Calculated properties

formula, case, method, remark, Bader charge of that O [e]
interstitial O in amorphous InGaZnO4 (cooled at 3 K/ps), "charge -1, with O bonded to Ga at 1.82 Å, Ga at 1.86 Å, In at 2.19 Å", r2SCAN, a learned potential made the glass, -1.28